neutral Si–O bond hydrolysis in Si(OSiH₃)₂Cl–OSiH₃ (SiO₂ cluster model) in water, 3 further explicit waters, in pure water, associative path
functional: PBE0-D3(BJ)/SMD//B3LYP-D4
remark: this method missed its lab check
Gibbs energy of the fourth transition state relative to the separated reactants (Si-O breaks, 25 °C): 60.9 kJ/mol
Gibbs energy of the product complex relative to the separated reactants (25 °C): 25.0 kJ/mol

reaction in water of the OH⁻ anion with the silicon nitride model compound SiF₃-NHSiH₃ to break the Si–N bond, 3 further explicit waters, etchant at 1 mol/L, associative path
functional: DLPNO-CCSD(T)/CBS//B3LYP-D4 plus ωB97M-V/SMD solvation
remark: this method missed its lab check
Gibbs energy of the fourth transition state relative to the separated reactants (Si-N breaks, 25 °C): -37.2 kJ/mol
Gibbs energy of the product complex relative to the separated reactants (25 °C): -91.3 kJ/mol